With transition-state theory on ωB97M-V//r2SCAN+rVV10, we obtain for the etch step (*O)Si(CH3)3 + HF(g) + HF(g) → (*O)SiF(CH3)2 + CH4(g) + HF(g) (HF replacing CH3, with a second HF as the proton's relay) on tetragonal α-cristobalite SiO2(101) slab covered by 2.4 OSi(CH3)3 and 2.4 OH per nm² (1.63 nm² cell) (remark: r2SCAN+rVV10 missed its lab check on barriers; a higher saddle may lie on the way; this method's largest rise lies between other states) a log10 of the surface reaction rate constant in s⁻¹ at 25 °C, from the adsorbed state of -20.6, a log10 of the surface reaction rate constant in s⁻¹ at 250 °C, from the adsorbed state of -6.3 and a log10 of the surface reaction rate constant in s⁻¹ at 600 °C, from the adsorbed state of 1.3.
Calculations on the reaction O-H* + FeCp2 → O-Fe(C5H5)* + CpH (first ligand exchange) on hydroxylated α-Al2O3(0001), with 15.3 bridging OH per nm² (1.37 nm² cell) with transition-state theory on r2SCAN+rVV10 (remark: this method missed its lab check on barriers; a spin crossing wasn't calculated; its electronic state is in doubt) yield a log10 of the surface reaction rate constant in s⁻¹, starting from the adsorbed state, at 100 °C of -31.7, a log10 of the surface reaction rate constant in s⁻¹, starting from the adsorbed state, at 200 °C of -21.9, a log10 of the surface reaction rate constant in s⁻¹, starting from the adsorbed state, at 300 °C of -15.5 and a log10 of the surface reaction rate constant in s⁻¹, starting from the adsorbed state, at 400 °C of -11.1.
With transition-state theory on rev-vdW-DF2//r2SCAN+rVV10, we obtain for the etch step (*N)2(*NH)SiBr + HF(g) → (*N)2(*NH)SiF + HBr(g) (HF replacing Br) on β-Si3N4(0001) with 6.0 NH2 and 6.0 NH per nm² (1.50 nm² cell) (remark: r2SCAN+rVV10 missed its lab check on barriers) a log10 k (k in s⁻¹, reaction from the adsorbed state, 25 °C) of -11.8, a log10 k (k in s⁻¹, reaction from the adsorbed state, 250 °C) of -0.9 and a log10 k (k in s⁻¹, reaction from the adsorbed state, 600 °C) of 4.9.
Calculations on the reaction Ge2H6(g) + H* → GeH3* + GeH4(g) (exchange with a surface group; the molecule's Ge atom gives one of its own H atoms to the leaving group, and takes the surface's) at a surface Si atom that is rebonded to a step on hydrogen-passivated silicon (001) 2×1 surface having SB steps with rebonded edge atoms (4.73 nm² cell) with transition-state theory on rev-vdW-DF2//r2SCAN+rVV10 (remark: not checked against measurements) yield a log10 of the surface reaction rate constant in s⁻¹, starting from the adsorbed state, at 800 °C of 7.2 and a log10 of the surface reaction rate constant in s⁻¹, starting from the adsorbed state, at 1000 °C of 8.2.
Calculations on the ligand transfer F* + AlCl(CH3)2 → Cl* + AlF(CH3)2, which hands Cl to a top La atom (originally bonded to 9 F; already with 2 Cl in place of as many F) on (0001) surface of LaF3 (1.33 nm² cell) with transition-state theory on rev-vdW-DF2//r2SCAN+rVV10 (remark: r2SCAN+rVV10 missed its lab check on barriers; a higher saddle may lie on the way; a lower path may exist; the products lie above the transition state; the saddle may be that of another motion) yield a log10 of the surface reaction rate constant in s⁻¹ at 150 °C, from the adsorbed state of 6.4, a log10 of the surface reaction rate constant in s⁻¹ at 250 °C, from the adsorbed state of 7.6 and a log10 of the surface reaction rate constant in s⁻¹ at 350 °C, from the adsorbed state of 8.4.
With transition-state theory on r2SCAN+rVV10, we obtain for the reaction OH* + MeOH → OMe* + H2O (surface group's replacement) on hydroxylated m-HfO2(-111) with 2.3 terminal and 2.3 bridging OH per nm² (1.31 nm² cell) (remark: not checked against measurements; the barrier may be largely the molecule's release from another site; the products lie above the transition state) a base-10 logarithm of the forward reaction rate constant (s⁻¹) from the adsorbed complex at 100 °C of 7.6, a base-10 logarithm of the forward reaction rate constant (s⁻¹) from the adsorbed complex at 200 °C of 8.7, a base-10 logarithm of the forward reaction rate constant (s⁻¹) from the adsorbed complex at 300 °C of 9.4 and a base-10 logarithm of the forward reaction rate constant (s⁻¹) from the adsorbed complex at 400 °C of 9.9.
Calculations on the reaction CH3* + H* → CH4(g) (recombinative desorption) at two top atoms that face each other across a trough (Ge-CH3 and Ge-H) on otherwise H-saturated Si(110) (1.25 nm² cell) with transition-state theory on HSE06-D3(BJ)//r2SCAN+rVV10 with a ωB97M-V cluster correction (remark: r2SCAN+rVV10 missed its lab check on barriers; a state with two lone dangling bonds may have a lower, spin-polarized form) yield a log10 of the rate coefficient in s⁻¹ for crossing the barrier from the path's starting point at 400 °C of -7.1, a log10 of the rate coefficient in s⁻¹ for crossing the barrier from the path's starting point at 600 °C of -2.5, a log10 of the rate coefficient in s⁻¹ for crossing the barrier from the path's starting point at 800 °C of 0.4 and a log10 of the rate coefficient in s⁻¹ for crossing the barrier from the path's starting point at 1000 °C of 2.4.
Calculations on the reaction N-Ga(NMe2)2* + NH3 → N-Ga(NH2)(NMe2)* + HNMe2 (co-reactant's ligand exchange; following N-H* + Ga(NMe2)3 → N-Ga(NMe2)2* + HNMe2; the grafted Ga is bonded to one NH and one NH2 of the surface) on GaN(10-10), with one NH2 on each top Ga and one H on each top N (0.99 nm² cell) with transition-state theory on r2SCAN+rVV10 (remark: this method missed its lab check on barriers; a higher saddle may lie on the way; the products lie above the transition state) yield a base-10 logarithm of the forward reaction rate constant (s⁻¹) from the adsorbed complex at 300 °C of 6.1 and a base-10 logarithm of the forward reaction rate constant (s⁻¹) from the adsorbed complex at 400 °C of 7.0.
With transition-state theory on HSE06-D3(BJ)//r2SCAN+rVV10, we obtain for the etch step (*N)(*O)2Si(NH2) + HF(g) + HF(g) → (*N)(*O)SiF(NH2) + *OH + HF(g) (HF breaking the Si-O back bond, with a second HF as the proton's relay) on amorphous Si2N2O with 1.7 NH2, 3.4 OH and 3.4 NH per nm² (at the Si that starts bonded to O at 1.63, O at 1.64, N at 1.71 and N at 1.72 Å, whose 1.63 Å bond breaks, 1.18 nm² cell) (remark: r2SCAN+rVV10 missed its lab check on barriers; a higher saddle may lie on the way; its edge-sharing tetrahedra may be unusually reactive; one patch of a glass that a learned potential made; one site of one small amorphous model; the products lie above the transition state; the surface is metastable, as it has a lower form) a log10 k (k in s⁻¹, reaction from the adsorbed state, 25 °C) of -9.2, a log10 k (k in s⁻¹, reaction from the adsorbed state, 250 °C) of 0.1 and a log10 k (k in s⁻¹, reaction from the adsorbed state, 600 °C) of 5.1.
With transition-state theory on r2SCAN+rVV10, we obtain for the etch step SOCl2(g) → Cl (on 1 Ga) + SOCl (on 1 P) (SOCl2 breaking its S-Cl bond) on bare (110) facet of GaP (1.25 nm² cell) (remark: not checked against measurements) a log10 of the surface reaction rate constant in s⁻¹ at 25 °C, from the adsorbed state of 11.5, a log10 of the surface reaction rate constant in s⁻¹ at 250 °C, from the adsorbed state of 11.9 and a log10 of the surface reaction rate constant in s⁻¹ at 600 °C, from the adsorbed state of 12.2.
With transition-state theory on RPBE//r2SCAN+rVV10, we obtain for the etch step *OH + *OH → *O + H2O(g) (H2O forming from OH and a neighbouring OH; once the site has reacted with 2 HCl) on bare C-type (bixbyite) In2O3(111) (1.78 nm² cell) (remark: not checked against measurements; the initial surface may have a lower form; the products lie above the transition state) a log10(k/s⁻¹) for barrier crossing at 25 °C of -8.8, a log10(k/s⁻¹) for barrier crossing at 250 °C of 0.6 and a log10(k/s⁻¹) for barrier crossing at 600 °C of 5.5.
With transition-state theory on rev-vdW-DF2//r2SCAN+rVV10, we obtain for the reaction Me* + H* → CH4 (ligand's removal by adsorbed hydrogen; following CH4 → Me* + H*) on bare Pt(111) (1.07 nm² cell) (remark: not checked against measurements; its electronic state is in doubt) a log10 of the rate constant in s⁻¹ at 100 °C of 2.4, a log10 of the rate constant in s⁻¹ at 200 °C of 4.7, a log10 of the rate constant in s⁻¹ at 300 °C of 6.2 and a log10 of the rate constant in s⁻¹ at 400 °C of 7.3.
With transition-state theory on HSE06-D3(BJ)//r2SCAN+rVV10, we obtain for the reaction SiH3* + H* → SiH4(g) (recombinative desorption) at an adatom and the nearest rest atom (N-SiH3 and In-H) on otherwise H-covered InN(0001)-2×2 with N adatoms (1.30 nm² cell) (remark: r2SCAN+rVV10 missed its lab check on barriers; the products lie above the transition state; the reference surface relaxed to a lower form) a log10 of the rate constant in s⁻¹ at 400 °C of -9.2, a log10 of the rate constant in s⁻¹ at 550 °C of -5.1 and a log10 of the rate constant in s⁻¹ at 700 °C of -2.3.
Calculations on the reaction Ge-H* + SiH2Cl2 → Ge-Cl* + SiH3Cl (ligand's swap with surface hydrogen) on Ge(100)-(2×1), with one H on each dimer atom (1.28 nm² cell) with transition-state theory on ωB97M-V//r2SCAN+rVV10 (remark: not checked against measurements) yield a log10 of the surface reaction rate constant in s⁻¹, starting from the adsorbed state, at 300 °C of -0.8 and a log10 of the surface reaction rate constant in s⁻¹, starting from the adsorbed state, at 400 °C of 1.2.